Simulation summary

r2SCAN meta-GGA predicts that BaYIn (space group P4/nmm) has a lightness (L*) of 75, a redness (a*) of -2, a b* coordinate in CIELAB colour space of 3 and a CIELAB chroma of 4.
r2SCAN meta-GGA gives LaIr3Cu2 (space group P6/mmm) an atomic volume of 16.7 Å³ per atom.
r2SCAN meta-GGA gives monoclinic Cr3FeP4 (space group Pm, #6) a mean net atomic charge of Cr from Bader analysis of 0.97 e, a mean net atomic charge of Fe from Bader analysis of 0.40 e and a mean net atomic charge of P from Bader analysis of -0.83 e.
r2SCAN meta-GGA predicts that tetragonal Ba2Zn3Al4Ge (space group P-4m2, #115) has a reflectivity for light of wavelength 450 nm of 57 %, a reflectivity for light of wavelength 550 nm of 54 %, a reflectivity for light of wavelength 633 nm of 57 % and a reflectivity for light of wavelength 650 nm of 57 %.
r2SCAN meta-GGA predicts that tetragonal Mn3Ni (space group I4/mmm, #139) has a magnetisation μ_0M of 1.03 T and a spin polarization at the Fermi level of 3 %.
r2SCAN meta-GGA gives orthorhombic La4Pd3Cu (space group Pmm2, #25) a La 5d PDOS per atom integrated over occupied states of 2.1, a La 5d-band center vs. E_F (occupied states) of -2.03 eV, a La 4f PDOS per atom integrated over occupied states of 0.2, a La 4f-band center vs. E_F (occupied states) of -2.10 eV, a Pd 4d PDOS per atom integrated over occupied states of 9.2 and a Pd 4d-band center vs. E_F (occupied states) of -3.41 eV.
r2SCAN meta-GGA predicts that cubic Ba2LaRhO6 (space group Fm-3m, #225) has a 400–700 nm absorption cross section per volume of a sphere in water in the small-particle limit of 8.3 μm²/μm³ and a 700–1350 nm absorption cross section per volume of a sphere in water in the small-particle limit of 2.1 μm²/μm³.
r²SCAN+rVV10 gives Na2DyBiSe4 (space group P2/m) a density of states effective mass for electrons of 0.60 m_e, an effective density of states at the conduction band edge at 300 K of 1.2e+19 per cm³, a splitting between the lowest and second-lowest conduction bands of 0.56 eV, a hole effective mass m_h* of 0.53 m_e, a valence-band density-of-states effective mass of 0.70 m_e and a VB effective density of states at 300 K of 1.5e+19 per cm³.
r2SCAN meta-GGA gives SrB2S3O13 (space group Pnma) a calculated direct gap E_g^dir of 7.34 eV.
r2SCAN meta-GGA gives orthorhombic V6Cr5Ir (space group Immm, #71) an orbital-resolved DOS at E_F for V 3d (eV⁻¹ per V atom) of 0.63, an orbital-resolved DOS at E_F for Cr 3d (eV⁻¹ per Cr atom) of 0.38 and an orbital-resolved DOS at E_F for Ir 5d (eV⁻¹ per Ir atom) of 0.12.
r²SCAN + SOC predicts that orthorhombic Li2CaCdSb2 (space group Pmc2_1, #26) has a spin-splitting energy ΔE (VB) of 47 meV, a valence-band linear Rashba/Dresselhaus spin-splitting coefficient of 0.99 eV Å and a SOC-induced conduction-band spin splitting of 38 meV.
r²SCAN+U gives trigonal CrVWO6 (space group P-31c, #163) a chromium electric field gradient (V_zz) of -0.47 ×10²¹ V/m², a η_Q(Cr) of 0.00, a Cr quadrupolar coupling constant C_Q (absolute value) of 1.70 MHz, a highest zero-field quadrupole resonance frequency of the Cr nuclei of 0.850 MHz, a vanadium electric field gradient (V_zz) of 7.63 ×10²¹ V/m² and a η_Q(V) of 0.00.
r2SCAN meta-GGA predicts that Y6PSe5 (space group C2/m) has an average volume of yttrium atoms by Bader partitioning of 16.0 Å³, an average volume of phosphorus atoms by Bader partitioning of 30.7 Å³ and an average volume of selenium atoms by Bader partitioning of 31.9 Å³.
r²SCAN+rVV10 gives tetragonal Rb2HfI5Br (space group I4mm, #107) an enthalpy of formation of -1.46 eV/atom.
r2SCAN meta-GGA gives La2Cu3Au2 (space group C2/m) an atomic volume of 21.3 Å³ per atom.
r2SCAN meta-GGA gives monoclinic LiTlP2O7 (space group P2_1, #4) a m_e* along b of 0.66 m_e, a m_e* (4° from [10−1]) of 0.76 m_e and an electron mass in a direction 24° away from the perpendicular to the b–c plane of 0.97 m_e.
r2SCAN meta-GGA predicts that tetragonal LaZn2Al2 (space group I4/mmm, #139) has an orbital-resolved DOS at E_F for La 5d (eV⁻¹ per La atom) of 0.67, an orbital-resolved DOS at E_F for La 4f (eV⁻¹ per La atom) of 0.062, an orbital-resolved DOS at E_F for Zn 3d (eV⁻¹ per Zn atom) of 0.011 and an orbital-resolved DOS at E_F for Al 3p (eV⁻¹ per Al atom) of 0.22.
r²SCAN+rVV10 gives monoclinic Tl3LaEr2Te6 (space group C2/m, #12) an effective electron mass in the a direction of 0.41 m_e, a m_e* along b of 0.69 m_e and a conduction-band effective mass normal to the (001) plane of 2.4 m_e.
r2SCAN meta-GGA predicts that FeCo7 (space group Cmmm) has an ε″ (interband, 3 eV) of 16 and an ε″ (interband, 5 eV) of 4.4.
r2SCAN meta-GGA predicts that Y2Ir5GaB2 (space group P4/mbm) has an ε″ (interband, 3 eV) of 14 and an ε″ (interband, 5 eV) of 11.
r2SCAN meta-GGA gives orthorhombic IrAu2Zn3 (space group Cmmm, #65) an ε″ (interband, 3 eV) of 10 and an ε″ (interband, 5 eV) of 7.6.
r²SCAN+U gives monoclinic Ag5Mn2Cl12 (space group C2/m, #12) a ρλ figure of merit along the worst transport axis of 282 ×10⁻¹⁶ Ω m² and a spin polarization of the current of -3 %.
r2SCAN meta-GGA predicts that 4H-aluminum nitride (space group P6_3mc, #186) has an energy spacing of the two uppermost valence bands of 0.01 eV.
r²SCAN+rVV10 gives monoclinic C8H10Br2 (space group C2/c, #15) an energy spacing of the two uppermost valence bands of 0.00 eV.
r2SCAN meta-GGA gives tetragonal Mg2IrAg (space group P4/mmm, #123) a ρλ figure of merit along the worst transport axis of 31.7 ×10⁻¹⁶ Ω m².
r2SCAN meta-GGA predicts that BaCa5Mg2 (space group Immm) has a ρλ figure of merit along the worst transport axis of 47.2 ×10⁻¹⁶ Ω m².
r2SCAN meta-GGA gives orthorhombic Fe2ZrIn (space group Pmma, #51) an average volume of iron atoms by Bader partitioning of 13.8 Å³, an average volume of zirconium atoms by Bader partitioning of 16.4 Å³ and an average volume of indium atoms by Bader partitioning of 24.1 Å³.
r2SCAN meta-GGA gives Sc6Si2SbSe3 (space group C2/m) a C44 of 68.3 GPa, a C55 of 45.1 GPa, a C66 of 43.2 GPa, a C15 of 9.3 GPa, a C25 of -5.4 GPa and a C35 of -6.7 GPa.
r²SCAN+U predicts that triclinic PbFe2(SeO3)4 (space group P1, #1) has an energy separation to the next valence band of the same spin of 0.26 eV.
r2SCAN meta-GGA predicts that tetragonal Sr2CaPd4As3 (space group P-4m2, #115) has an atomic volume of 21.1 Å³ per atom.
HSE06 hybrid DFT gives orthorhombic sodium monouranate (space group Pccn, #56) a calculated direct gap E_g^dir of 4.03 eV, a calculated electronic band gap E_g with SOC included of 3.37 eV and a calculated minimum vertical band gap in the presence of SOC of 3.37 eV.
r2SCAN meta-GGA predicts that monoclinic Cr3Se4 (space group C2/m, #12) has a C11 of 109 GPa, a C12 of 39.0 GPa, a C13 of 44.5 GPa, a C22 of 134 GPa, a C23 of 52.2 GPa and a C33 of 119 GPa.